Calculated properties

An O vacancy holding one H (charge 0; as H on metal; the missing O was bonded to 3 Ga; nearest metals Ga at 1.9 Å, Ga at 1.9 Å, Ga at 2.5 Å, Ga at 3.3 Å and Ga at 3.5 Å) in amorphous InGaO_x (In/Ga = 1/5) was studied in r2SCAN (remark: not checked against measurements; a learned potential made the glass; this form is never the stable one in HSE06), where its standard deviation of the whole ESR pattern from In, Ga and H hyperfine splittings equals 95.4 mT, its standard deviation of the whole ESR pattern from In, Ga and H hyperfine splittings (without the nucleus that adds most) equals 11.9 mT and its participation ratio of the spin (as a share of a cell of about 180 atoms) equals 0.032.
Within r2SCAN+rVV10, EtOH adsorbed on fluorinated anatase TiO2(001), with 4.7 terminal F per nm² (coverage 0.78 per nm², intact) (remark: not checked against measurements; the real surface's reconstruction is left out) is found to have an adsorption energy (negative if bound) of -1.34 eV.
A Zn atom (bonded to 4 O; 3.48 Å from the defect) at interstitial H (charge +1; as a hydroxyl; nearest metals Ga at 2.4 Å, Zn at 2.4 Å, Zn at 2.5 Å, Ga at 2.6 Å and Zn at 2.7 Å) in amorphous GaZnO_x (Ga/Zn = 1/5) was studied in r2SCAN (remark: such values missed their lab check; a learned potential made the glass; the sign means little, as η is near 1), where its quadrupole coupling C_Q of ⁶⁷Zn equals 18.5 MHz and its field-gradient asymmetry η equals 0.93.
The recoil ejection of HfCl from the surface of amorphous HfO2 with 6.7 OH per nm², then modified (added HCl: 0.8 per nm²) (kick along the outward normal to the group HfCl as a whole, which has 6 Hf-O bonds to the surface and whose Hf lies 3.26 Å below the highest atom, 1.19 nm² cell at 0 K, one trajectory after a recoil of 20.41 eV, the departing fragment being the kicked atoms with any ligands that hung on them, less any that have broken away) was studied in r2SCAN molecular dynamics (remark: may be off, as the trajectory didn't conserve energy well; a learned potential made the glass), where its rise of the departing fragment (at 13.3 fs) equals 0.56 Å, its rise of the departing fragment (at 25.3 fs) equals 1.01 Å, its rise of the departing fragment (at 41.8 fs) equals 1.54 Å, its rise of the departing fragment (at 59.8 fs) equals 2.03 Å, its rise of the departing fragment (at 79.3 fs) equals 2.52 Å and its rise of the departing fragment (at 101.8 fs) equals 3.02 Å.
Within optB88-vdW//rev-vdW-DF2, the reaction Ru(PhEt)(chd)(g) + 37/3 O3(g) → Ru(s) + 14 CO2(g) + 9 H2O(g) (PhEt: ethylbenzene, chd: 1,3-cyclohexadiene) (remark: this method missed its lab check, putting depositions too far uphill) is found to have an electronic reaction energy of -93.66 eV, a reaction free energy with each gas at 1 bar (200 °C) of -99.72 eV, a reaction free energy with each gas at 1 bar (300 °C) of -101.09 eV and a reaction free energy with each gas at 1 bar (400 °C) of -102.43 eV.
an additional Cl atom in a-W2N (in one cell, at the most stable site, with nearby atoms W 2.54, W 2.56, W 2.63, N 2.79, N 2.82, W 3.00, W 3.13, W 3.17 Å away, without zero-point energy) was studied in r2SCAN (remark: not checked against measurements; the glass itself settled at a site, which makes this unsure; a cell of the glass isn't fully settled; a most stable site has a host atom moved to another place, and a lower one may have been missed; a learned potential made the glass), where its solution energy at the most stable site (per atom, from Cl2 gas) equals -0.48 eV.
Ni(EtCp)2 adsorbed on Al-terminated NiAl(100) was studied in RPBE//rev-vdW-DF2 (remark: the same calculation in rev-vdW-DF2 missed its lab check), where its adsorption energy (negative if bound) equals -0.67 eV and its formation energy (against Ni(s), CH4(g) and H2(g)) equals 16.33 eV.
Within r2SCAN+rVV10//rev-vdW-DF2, MoO2(acac)2 adsorbed on Mo(110) precovered with 14.3 Zn per nm² (1.75 nm² cell, acac: acetylacetonate) (remark: the same calculation in rev-vdW-DF2 missed its lab check on clean surfaces; an adsorbed state may be short-lived; it binds differently on the clean surface) is found to have a change in adsorption energy from the clean surface (positive if weaker) of 4.29 eV.